DFT results

Compound  Symmetry  Case  Theory  Remark  Result
CaOF  C2/m  +3.6% biaxial strain in the (001) plane  PBEsol  -  mean in-plane stress, positive in tension 4.596 GPa
antiperovskite La3InN  Pm-3m  +3% biaxial strain in the (001) plane  WC+SOC  -  density of states within about 0.2 eV of the Fermi level 0.555 states/eV per atom
Cl2Rb  I4/mmm  under biaxial strain of -1.5% in the (110) plane  PBEsol  -  computed smallest direct gap 2.532 eV
C2H8N2  P21/c  under 2 GPa pressure  HSE06+D3  -  lattice constant a 4.776 Å; lattice constant b 4.889 Å; lattice constant c 6.842 Å; density 1.324 g/cm³; mean distance to the nearest neighbour 1.055 Å
Al5Cu3Ru  I-4m2  [100] axis strained uniaxially by -1.2%  r2SCAN  -  density of states within about 0.2 eV of the Fermi level 0.440 states/eV per atom; energy relative to the unstrained cell 0.914 meV/atom; uniaxial stress, positive in tension -1.422 GPa
BaBi2Co  Cmcm  ferromagnetically ordered  PBEsol  -  formation energy -0.37 eV/atom
B4CCl6O  R3m  under 1 GPa pressure  rev-vdW-DF2  -  computed smallest direct gap 3.956 eV
C4H5N3O2  P1  +1.5% uniaxial strain along [100]  r2SCAN+rVV10  doubtful  electron effective mass 2.44 m_e